Computed values

According to GFN1-xTB (tight binding), trigonal Ga5AlP6 in P3m1 (+1% uniaxial strain along [1-100], other dimensions held) has an energy relative to the unstrained cell of 0.853 meV/atom and a uniaxial stress, positive in tension of 1.214 GPa.

At the DFT (PBEsol) level, ZrAl3-type Pd3Tl in I4/mmm (+1.5% biaxial strain in the (110) plane, other dimensions held) shows an energy relative to the unstrained cell of 7.689 meV/atom and a mean in-plane stress, positive in tension of 4.940 GPa.

At the PET-OMAD-S (machine-learned potential) level, colquiriite LiCAF (+2% biaxial strain in the (0001) plane) shows an energy relative to the unstrained cell of 3.006 meV/atom and a mean in-plane stress, positive in tension of 2.039 GPa.

At the PET-OMat-S (machine-learned potential) level, monoclinic YSc2N3 in C2/m (+1% biaxial strain in the (100) plane, other dimensions held) shows an energy relative to the unstrained cell of 3.380 meV/atom and a mean in-plane stress, positive in tension of 4.247 GPa.

At the DFT (r2SCAN) level, tetragonal Sr2ZrRuO6 in I4/m (-3% biaxial strain in the (001) plane) (remark: doubtful) shows an energy relative to the unstrained cell of 25.29 meV/atom.

According to DFT (PBEsol), tetragonal ordered In0.5Ga0.5N in P-4m2 (+2% uniaxial strain along [100]) has an energy relative to the unstrained cell of 3.113 meV/atom and a uniaxial stress, positive in tension of 3.864 GPa.

According to DFT (PBEsol), hexagonal LiAlPI in P63mc (-2% biaxial strain in the (0001) plane) has an energy relative to the unstrained cell of 4.316 meV/atom and a mean in-plane stress, positive in tension of -1.369 GPa.

According to DFT-LDA, monoclinic Mg2GeSiN4 in Pc (+0.75% uniaxial strain along [100]) has an energy relative to the unstrained cell of 0.479 meV/atom and a uniaxial stress, positive in tension of 2.002 GPa.

According to CHGNet 0.3.0 (machine-learned potential), BaZrNi10 in P6/mmm (+2% biaxial strain in the (0001) plane) has an energy relative to the unstrained cell of 8.005 meV/atom and a mean in-plane stress, positive in tension of 4.370 GPa.

According to DFT (PBE), CdZn2S3 in R3 (-2% biaxial strain in the (0001) plane) has an energy relative to the unstrained cell of 7.216 meV/atom and a mean in-plane stress, positive in tension of -2.487 GPa.

At the DFT (PBE) level, InGaAlN3 in P3m1 (-1.5% biaxial strain in the (11-20) plane) shows an energy relative to the unstrained cell of 6.924 meV/atom and a mean in-plane stress, positive in tension of -7.100 GPa.

At the PET-OMat-S (machine-learned potential) level, rhombohedral Ir6Pt in R-3m (+1% uniaxial strain along [0001]) shows an energy relative to the unstrained cell of 2.167 meV/atom and a uniaxial stress, positive in tension of 4.742 GPa.

According to DFT (PBE), trigonal Ga2AlN3 in P3m1 (+2.4% biaxial strain in the (10-10) plane) has an energy relative to the unstrained cell of 14.60 meV/atom and a mean in-plane stress, positive in tension of 8.430 GPa.

According to DFT (r2SCAN), CsSnIBr2 perovskite in P4/mmm (+2% uniaxial strain along [110], other dimensions held) has an energy relative to the unstrained cell of 1.682 meV/atom and a uniaxial stress, positive in tension of 0.671 GPa.

According to Tersoff (force field), trigonal ordered Si0.5Ge0.5 in P-3m1 (-4.5% uniaxial strain along [0001]) has an energy relative to the unstrained cell of 22.83 meV/atom and a uniaxial stress, positive in tension of -7.620 GPa.

At the MACE-MPA-0 (machine-learned potential) level, monoclinic LaYNb2O8 in C2 (+6.75% shear strain between [100] and [010]) shows an energy relative to the unstrained cell of 6.826 meV/atom and a shear stress of 2.326 GPa.

According to PET-MAD-S 1.6 (machine-learned potential), Mo2Pt3Pd in Pmm2 (+2% biaxial strain in the (001) plane, other dimensions held) has an energy relative to the unstrained cell of 19.76 meV/atom and a mean in-plane stress, positive in tension of 10.04 GPa.

According to DFT (PBE), orthorhombic Au2In in Amm2 (-3% biaxial strain in the (001) plane) (remark: doubtful) has an energy relative to the unstrained cell of 11.14 meV/atom.

According to SevenNet-0 (machine-learned potential), monoclinic Ti3Hf2C2N3 in Cm (-1.5% biaxial strain in the (010) plane) has an energy relative to the unstrained cell of 6.826 meV/atom and a mean in-plane stress, positive in tension of -6.925 GPa.

At the DFT (r2SCAN) level, hexagonal WMo2N3 in P-6m2 (+2% biaxial strain in the (11-20) plane) (remark: doubtful) shows an energy relative to the unstrained cell of 18.32 meV/atom.

At the Tersoff (force field) level, cubic ordered Ge0.125Si0.875 in P-43m (-2.25% biaxial strain in the (001) plane, other dimensions held) shows an energy relative to the unstrained cell of 15.03 meV/atom and a mean in-plane stress, positive in tension of -5.406 GPa.

At the DFT (PBE) level, monoclinic SnSi2O6 in C2 (+2.4% biaxial strain in the (010) plane, other dimensions held) shows an energy relative to the unstrained cell of 4.200 meV/atom and a mean in-plane stress, positive in tension of 2.031 GPa.

At the DFT (PBEsol) level, HfO2 in Pca21 (-1.5% biaxial strain in the (001) plane) shows an energy relative to the unstrained cell of 8.149 meV/atom and a mean in-plane stress, positive in tension of -7.848 GPa.

According to DFT (r2SCAN), Sn4S2SeTe in C2/m (+1% biaxial strain in the (100) plane, other dimensions held) has an energy relative to the unstrained cell of 1.808 meV/atom and a mean in-plane stress, positive in tension of 1.116 GPa.